First-principles data

When a substrate-free HfO2 film 3 cation layers thick, cut parallel to the (111) plane of the monoclinic P21/c crystal (O → 2 F substitution, 4 per 49 Å² on each side) is calculated with r2SCAN+rVV10 (remark: not checked against measurements), the mean bond length of F bound to 1 cation (at the surface) is 1.90 Å, the mean Bader charge of F bound to 1 cation (at the surface) is -0.66 e, the mean bond length of F bound to 2 cations (at the surface) is 2.13 Å, the mean Bader charge of F bound to 2 cations (at the surface) is -0.73 e, the mean bond length of F bound to 3 cations (at the surface) is 2.19 Å and the mean Bader charge of F bound to 3 cations (at the surface) is -0.76 e. We ran r2SCAN+rVV10 on a free-standing (-111) film of 5 cation layers cut from monoclinic (P21/c) Hf0.5Zr0.5O2 (Hf and Zr in alternate planes, with 1 HF taken up on each face per 44 Å² cell) (remark: not checked against measurements; sensitive to the arrangement of H) and found that its mean bond length of F bound to 1 cation (at the face with the lower vacuum level) is 2.07 Å, its mean Bader charge of F bound to 1 cation (at the face with the lower vacuum level) is -0.79 e, its mean bond length of O bound to 3 cations (at the face with the lower vacuum level) is 2.13 Å, its mean Bader charge of O bound to 3 cations (at the face with the lower vacuum level) is -1.31 e, its mean bond length of O bound to 4 cations (at the face with the lower vacuum level) is 2.18 Å and its mean Bader charge of O bound to 4 cations (at the face with the lower vacuum level) is -1.34 e. We ran r2SCAN+rVV10 on a free-standing (001) film of 2 cation layers cut from monoclinic (P21/c) ZrO2 (with 2 × (O replaced by 2 F) on each face per 27 Å² cell) (remark: not checked against measurements) and found that its mean bond length of F bound to 1 cation (at the surface) is 1.89 Å, its mean Bader charge of F bound to 1 cation (at the surface) is -0.65 e, its mean bond length of F bound to 2 cations (at the surface) is 2.10 Å, its mean Bader charge of F bound to 2 cations (at the surface) is -0.75 e, its mean bond length of O bound to 3 cations (at the surface) is 2.11 Å and its mean Bader charge of O bound to 3 cations (at the surface) is -1.30 e.